DFT results

amorphous In-Ga-Zn oxide (In:Ga:Zn = 2:2:1), Ga atom (bonded to 4 O at 1.82 to 1.97 Å), defect-free, quenched sample 4; r²SCAN (remark: such values missed their lab check; a learned potential made the glass); nuclear quadrupole coupling constant C_Q of ⁷¹Ga: 31.0 MHz; η (EFG): 0.70
nonpolar o-phase (Pbcn) ZrO<sub>2</sub> (010) film with 6 layers of metal ions and vacuum on both sides, 5.0 x 5.6 x 5.2 Å reference cell for hkl, uncovered surfaces; r²SCAN+rVV10 (remark: not checked against measurements; the Pbcn crystal isn't quite a minimum; the film left that phase as it relaxed, and what it became depends on the search; the k-mesh can miss a band edge); IP (average of both sides): 7.55 eV; χ (mean of both faces): 3.67 eV; calculated energy gap (counting any surface states): 3.9 eV
gas-phase ion-pair formation e⁻ + Si(NEt2)2 → Si(NEt2)⁻ + NEt2⁺ (rearranged) + e⁻; B2GP-PLYP-D3(BJ)//ωB97X-D3(BJ) (remark: not checked against measurements; a ground state's spin is unsure); thermodynamic threshold energy at 0 K: 8.46 eV
the aqueous cleavage of the Ge-Si bond of Ge(SiH3)3-SiH3 (a cluster model of SiGe) by HF2⁻, 3 further explicit waters, etchant at 1 mol/L, direct path with no adduct; LC-ωPBE-D3(BJ)/SMD//B3LYP-D4 (remark: this method missed its lab check); ΔG<sub>RC</sub> relative to isolated reactants (T = 25 °C): 31.5 kJ mol⁻¹; Gibbs energy of the transition state relative to the separated reactants (Si-F forms, Ge-F forms, Ge-Si breaks and H transfer, 25 °C): 194.5 kJ/mol; ΔG of the product complex vs. separated reactants (25 °C): 53.2 kJ mol⁻¹
reaction IrOCl<sub>4</sub>(g) + e⁻ → IrOCl<sub>3</sub>⁺(g) + Cl⁻(g) + e⁻; ωB97M-V//ωB97X-D3(BJ) (remark: not checked against measurements); thermodynamic threshold energy at 0 K: 7.84 eV
the gas-phase protolysis IrH(CO)4 + CH3OH → Ir(CH3O)(CO)4 + H2; PW6B95-D3(BJ)//ωB97X-D3(BJ) (remark: the same calculation in ωB97M-V missed its lab check on transition metals' reaction enthalpies); enthalpy of reaction at 298 K: 101.1 kJ mol⁻¹
amorphous Al2O3 with 7.2 OH per nm², benzenethiol adsorbed, 1.11 nm² cell; HSE06-D3(BJ)//r²SCAN+rVV10 (remark: not checked against measurements; one patch of a glass that a learned potential made; the slab has a lower form); energy of molecular adsorption, with negative values meaning bound: -1.21 eV
gas-phase dissociation SbH2(SMe)⁺ → SbH(SMe)⁺ + H; ωB97M-V//ωB97X-D3(BJ) (remark: not checked against measurements); D(0 K): 1.56 eV